Simulation summary

Task: estimate the r2SCAN+rVV10 result for a single Pt adatom on Zn(0001) (remark: the adatom is metastable, as it's lower once it enters or rearranges the surface).
Answer: energy change on exchange with a surface atom -1.970 eV

Q: What does r2SCAN+rVV10 give for a single Ge atom adsorbed on W(100) (remark: the slab's magnetism may be an artefact)?
A: The energy change on exchange with a surface atom is 1.880 eV.